{"compound": "tetragonal Co2HoB2", "space_group": "I4/mmm, tetragonal", "method": "r2SCAN", "Im ε_inter at ħω = 3 eV": 8.9, "Im ε_inter at ħω = 5 eV": 9.6}
{"compound": "monoclinic PdTlF4", "space_group": "C2/c, monoclinic", "method": "r2SCAN", "size of the spin moment per palladium atom with spin-orbit interaction included [Bohr magnetons]": 0.54}
{"compound": "triclinic C18H16FN", "space_group": "P-1, triclinic", "method": "r2SCAN+rVV10", "electron effective mass along a direction 18° from [10−1] [m_0]": 3.7, "electron effective mass along a direction 22° from [101] [m_0]": 13, "electron effective mass at 9° from the normal to the ac plane [m_0]": 16}
{"compound": "MoPt9Zn2", "space_group": "P4/mmm", "method": "r2SCAN", "formation enthalpy [eV/atom]": -0.37}
{"compound": "tetragonal Ga8Mg", "space_group": "I4/mmm, tetragonal", "method": "r2SCAN", "remark": "elastically unstable", "stiffness matrix element C11 [GPa]": 45.6, "stiffness matrix element C12 [GPa]": 68.3, "stiffness matrix element C13 [GPa]": 52.0, "stiffness matrix element C33 [GPa]": 74.1, "stiffness matrix element C44 [GPa]": 4.8, "stiffness matrix element C66 [GPa]": -4.2}
{"compound": "HfNiSi2", "space_group": "Immm", "method": "r2SCAN", "L* (CIELAB colour)": 76, "redness (a*)": -4, "b*": 5, "chroma (C*ab)": 6}
{"compound": "TaSe2", "space_group": "P-1", "method": "r2SCAN+rVV10", "computed Eg (with SOC) [eV]": 0.00, "experiment": "TaSe2 (2H, P63/mmc): band gap = 0 eV (a metal, no gap)"}
{"compound": "orthorhombic GaIn3IrSr", "space_group": "Pmma, orthorhombic", "method": "r2SCAN", "mean Bader atomic volume of strontium [Å³]": 19.8, "mean Bader atomic volume of iridium [Å³]": 25.0, "mean Bader atomic volume of indium [Å³]": 25.1, "mean Bader atomic volume of gallium [Å³]": 16.9}
{"compound": "La2YNi2B2N3", "space_group": "I4/mmm", "method": "r2SCAN", "plasma frequency [eV]": 3.81, "Fermi velocity vF (rms) [×10⁵ m/s]": 3.95, "ρ0 × λ [×10⁻¹⁶ Ω m²]": 14.5, "smallest principal plasma frequency [eV]": 2.58, "Drude plasma energy (maximum over directions) [eV]": 4.29, "product of resistivity and electron mean free path along the most favourable axis [×10⁻¹⁶ Ω m²]": 11.6}
{"compound": "rhombohedral Al4Pt2V", "space_group": "R-3m, rhombohedral", "method": "r2SCAN", "size of the spin moment per vanadium atom with spin-orbit interaction included [Bohr magnetons]": 2.19, "net spin magnetisation including spin-orbit coupling [μB per formula unit]": 2.64}
{"compound": "monoclinic Ni2CoSc8", "space_group": "C2/m, monoclinic", "method": "r2SCAN", "modulus of rigidity (G) [GPa]": 32.5, "tensile modulus [GPa]": 84.9, "lateral contraction ratio ν": 0.31, "D_calc [g/cm3]": 4.17, "bulk modulus [GPa]": 73.0, "universal elastic anisotropy (AU)": 0.16}
{"compound": "rhombohedral Sr2RbAtO6", "space_group": "R-3, rhombohedral", "method": "r2SCAN", "r2SCAN-calculated gap in the absence of spin-orbit effects [eV]": 1.85}
{"compound": "monoclinic SnGa3Pd", "space_group": "P2_1/m, monoclinic", "method": "r2SCAN", "mean Bader effective charge QB of Pd [e]": -0.85, "mean Bader effective charge QB of Ga [e]": 0.22, "mean Bader effective charge QB of Sn [e]": 0.20}
{"compound": "tetragonal In3Y2Ba", "space_group": "P4/mmm, tetragonal", "method": "r2SCAN", "L* (CIELAB colour)": 80, "redness (a*)": -1, "b*": 1, "chroma (C*ab)": 1}
{"compound": "monoclinic HgAg2GeTeS3", "space_group": "Cm, monoclinic", "method": "HSE06", "computed smallest direct band-gap energy Eg,dir [eV]": 0.88, "computed Eg (with SOC) [eV]": 0.80, "computed minimum direct band gap with spin-orbit coupling [eV]": 0.86}
{"compound": "orthorhombic Rh2MgB", "space_group": "Pmma, orthorhombic", "method": "r2SCAN", "bare Drude plasma energy [eV]": 5.21, "minimum unscreened plasma energy over polarizations [eV]": 4.49, "energy of the lowest plasmon mode [eV]": 16.65, "plasmonic figure of merit −ε′/ε″ at 633 nm": 0.12, "αs (opaque sample) [%]": 42, "luminous transmittance T_lum for a 10 nm thin film [%]": 32}
{"compound": "tetragonal InZn2Sc", "space_group": "P4/mmm, tetragonal", "method": "r2SCAN", "formation enthalpy [eV/atom]": -0.33}
{"compound": "tetragonal Cu2Pd9Mg", "space_group": "P4/mmm, tetragonal", "method": "r2SCAN", "formation enthalpy [eV/atom]": -0.20}
{"compound": "monoclinic Ho4BaSi5O17", "space_group": "P2_1/m, monoclinic", "method": "r2SCAN", "stiffness matrix element C46 [GPa]": 18.9}
{"compound": "triclinic C14H18N12NiO8", "space_group": "P-1, triclinic", "method": "r2SCAN+rVV10", "stiffness matrix element C24 [GPa]": -0.3, "stiffness matrix element C25 [GPa]": -4.8, "stiffness matrix element C26 [GPa]": -15.9, "stiffness matrix element C34 [GPa]": -2.4, "stiffness matrix element C35 [GPa]": 1.5, "stiffness matrix element C36 [GPa]": 0.3}
{"compound": "Co4RhPd", "space_group": "F-43m", "method": "r2SCAN", "bare Drude plasma energy [eV]": 5.78, "energy of the lowest plasmon mode [eV]": 8.79, "plasmonic figure of merit −ε′/ε″ at 633 nm": 0.08, "αs (opaque sample) [%]": 35, "luminous transmittance T_lum for a 10 nm thin film [%]": 18, "mean imaginary part of the interband dielectric function from 800 to 2500 nm": 32}
{"compound": "orthorhombic SnMgBa2S5", "space_group": "Cmc2_1, orthorhombic", "method": "r2SCAN + spin-orbit coupling", "spin-orbit-induced spin splitting in the valence band [meV]": 12, "valence-band linear Rashba/Dresselhaus spin-splitting coefficient [eV Å]": 0.28, "spin-orbit-induced spin splitting in the conduction band [meV]": 0.00, "coefficient α of the linear-in-k spin splitting in the conduction band [eV Å]": 0.08}
{"compound": "orthorhombic AgTl2CsCl4", "space_group": "Cmcm, orthorhombic", "method": "r2SCAN+rVV10 shifted to the HSE06 gap", "direct absorption edge (α = 1 μm⁻¹) [eV]": 3.73, "computed E_onset − Eg [eV]": 0.05, "direct absorption edge (α = 10 μm⁻¹) [eV]": 4.34, "direct optical absorption coefficient α at λ = 589 nm [per μm]": 0.00, "limiting efficiency of a 0.5-micrometre-thick solar cell based on the direct absorption spectrum [%]": 0.4}
{"compound": "orthorhombic NpNa2RbO5", "space_group": "Immm, orthorhombic", "method": "r2SCAN shifted to the HSE06 gap + spin-orbit coupling", "direct absorption edge (α = 1 μm⁻¹) [eV]": 2.94, "computed E_onset − Eg [eV]": 0.20, "direct absorption edge (α = 10 μm⁻¹) [eV]": 4.20, "direct optical absorption coefficient α at λ = 589 nm [per μm]": 0.00, "limiting efficiency of a 0.5-micrometre-thick solar cell based on the direct absorption spectrum [%]": 4.9}